Computed values

Crystal & Symmetry & System & experimental value & Functional & Remark & Result \\
\hline
LuScN2 & C2/m & - & - & GGA-PBE & - & ρ 8.235 g/cm³; mean NN distance 2.287 Å; a 10.88 Å; lattice parameter b 3.282 Å; lattice parameter c 5.687 Å; angle between the a and c axes of the conventional cell 100.0 deg \\
MgGeAs$_2$ & I-42d, no. 122 & - & - & GGA-PBEsol & - & ρ 4.157 g/cm³; mean NN distance 2.482 Å; a 5.972 Å; lattice parameter c 11.05 Å; mean distance between the germanium site and the 4 closest atoms 2.439 Å \\
Y$_4$Sb$_2$O & I4/mmm, no. 139 & - & - & GGA-PBE & - & ρ 5.956 g/cm³; a 4.502 Å \\
RuTaO$_4$ & Cmmm, no. 65 & - & - & LDA & - & ρ 8.816 g/cm³; mean NN distance 1.986 Å; a 6.436 Å; lattice parameter b 6.544 Å; lattice parameter c 3.095 Å; mean distance between the tantalum site and the 6 closest atoms 1.995 Å \\
Hf$_2$CP & R-3m, no. 166 & - & - & LDA & - & ρ 11.48 g/cm³; mean NN distance 2.377 Å; a 3.383 Å; lattice parameter c 17.51 Å; mean distance between the phosphorus site and the 6 closest atoms 2.580 Å \\
In & I4/mmm, no. 139 & (001) in-plane biaxial strain of +2.4% & unstrained In (A6, I4/mmm): density = 7.31 g/cm³ (298 K) & GGA-PBE & - & ρ 6.802 g/cm³; mean NN distance 3.360 Å; lattice strain Δd/d$_0$ of the (001) planes -2.780 % \\
SrPbCrNbO6 & F-43m & -0.75% biaxial strain in the (001) plane & - & GGA-PBE & - & ρ 7.111 g/cm³; mean NN distance 2.141 Å; distance from lead to the closest atom in its first coordination shell 2.795 Å; longest Pb bond length in the first coordination shell 2.813 Å; lattice strain Δd/d$_0$ of the (001) planes 0.528 % \\
Au$_2$AgInSn & P-6m2, no. 187 & - & - & GGA-PBEsol & - & ρ 11.22 g/cm³; mean NN distance 2.787 Å; a 4.280 Å; lattice parameter c 13.72 Å; mean distance between the silver site and the 7 closest atoms 2.836 Å \\
Ga$_2$ScBN$_4$ & P3m1, no. 156 & - & - & rev-vdW-DF2 & - & ρ 5.195 g/cm³; mean NN distance 1.810 Å; a 3.045 Å; lattice parameter c 10.00 Å; mean distance between the scandium site and the 3 closest atoms 2.044 Å \\
Janus SnSSe & - & - & - & PBE+D3(BJ) & - & ρ 5.293 g/cm³; mean NN distance 2.643 Å; a 3.754 Å; lattice parameter c 5.908 Å; mean distance between the tin site and the 6 closest atoms 2.657 Å \\
Sn4S3Se4Te & P3m1 & - & - & r²SCAN+D3(BJ) & - & ρ 5.662 g/cm³; mean NN distance 2.728 Å; a 3.740 Å; lattice parameter c 24.57 Å; mean distance between the tin site and the 6 closest atoms 2.806 Å \\
ordered Sc$_{0.5}$Ga$_{0.25}$Al$_{0.25}$N & Cm, no. 8 & - & - & GGA-PBE & - & ρ 4.830 g/cm³; mean NN distance 2.123 Å; a 10.22 Å; lattice parameter b 3.084 Å; lattice parameter c 5.360 Å; angle between the a and c axes of the conventional cell 99.18 deg \\
CoFe & Cmmm, no. 65 & - & CoFe (wairauite, Pm-3m): density = 8.23 g/cm³ (calculated from X-ray cell) & GGA-PBE & - & ρ 8.366 g/cm³; mean NN distance 2.447 Å; a 2.825 Å; lattice parameter b 4.035 Å; lattice parameter c 3.997 Å; minimum distance from Co to any other atom 2.447 Å \\
TiMoSi4 & F222 & - & - & GGA-PBEsol & - & ρ 5.248 g/cm³; mean NN distance 2.504 Å; a 4.651 Å; lattice parameter b 8.176 Å; lattice parameter c 8.525 Å; mean distance between the molybdenum site and the 10 closest atoms 2.644 Å \\
MnMoB8 & P2/m, no. 10 & - & - & GGA-PBE & - & ρ 4.968 g/cm³; mean NN distance 1.826 Å; a 4.816 Å; lattice parameter b 2.958 Å; lattice parameter c 5.569 Å; angle between the a and c axes of the conventional cell 90.08 deg \\
GaAl5PAs5 & Cm & - & - & r²SCAN & - & ρ 3.765 g/cm³; mean NN distance 2.429 Å; a 17.38 Å; lattice parameter b 3.989 Å; lattice parameter c 7.977 Å; angle between the a and c axes of the conventional cell 103.3 deg \\
Mg$_2$TiO$_4$ & P-3m1, no. 164 & - & Mg2TiO4 (Fd-3m): density = 3.53 g/cm³ (298 K) & GGA-PBEsol & - & ρ 3.361 g/cm³; mean NN distance 1.885 Å; a 6.003 Å; lattice parameter c 5.079 Å; mean distance between the titanium site and the 4 closest atoms 1.821 Å \\
ZrHf$_2$N$_4$ & Pm, no. 6 & - & - & GGA-PBE & - & ρ 7.403 g/cm³; mean NN distance 2.058 Å; a 8.140 Å; lattice parameter b 3.631 Å; lattice parameter c 8.517 Å; angle between the a and c axes of the conventional cell 116.0 deg \\
ordered In$_{0.5}$Al$_{1.5}$O$_3$ & R-3, no. 148 & - & - & GGA-PBEsol & - & ρ 4.628 g/cm³; mean NN distance 1.890 Å; a 4.880 Å; lattice parameter c 15.23 Å; mean distance between the indium site and the 6 closest atoms 2.185 Å \\
SnPbSi6 & R3m & - & - & GGA-PBE & - & ρ 4.221 g/cm³; mean NN distance 2.468 Å; a 8.222 Å; lattice parameter c 9.967 Å; mean distance between the lead site and the 4 closest atoms 2.657 Å \\
ZnIn2Se4 & I-4 & - & density = 5.44 g/cm³ (defect chalcopyrite), a = 5.711, c = 11.42 Å (defect chalcopyrite, 298 K) & r²SCAN & - & ρ 5.276 g/cm³; mean NN distance 2.512 Å; a 5.749 Å; lattice parameter c 11.64 Å; mean distance between the zinc site and the 4 closest atoms 2.474 Å \\
Pb2TiTaO6 & P4/mmm & - & - & LDA & - & ρ 9.951 g/cm³; mean NN distance 2.114 Å; a 3.950 Å; lattice parameter c 7.907 Å; mean distance between the tantalum site and the 6 closest atoms 1.976 Å \\
TaFe$_6$Si$_6$ & Cmmm, no. 65 & - & - & GGA-PBE & doubtful & ρ 7.173 g/cm³; mean NN distance 2.418 Å; a 4.861 Å; lattice parameter b 8.426 Å; lattice parameter c 7.738 Å; mean distance between the tantalum site and the 20 closest atoms 2.971 Å \\
LiAg & R-3m, no. 166 & - & LiAg (CsCl type, Pm-3m): density = 5.99 g/cm³ & GGA-PBE & - & ρ 5.704 g/cm³; mean NN distance 2.812 Å; a 2.931 Å; lattice parameter c 13.47 Å; mean distance between the silver site and the 12 closest atoms 2.872 Å \\